{"formula": "rhombohedral cobalt nickel silicide CoNi3Si4", "sg": "R3, #146", "xc": "r2SCAN", "total magnetic moment per atom [μ_B/atom]": 0.00}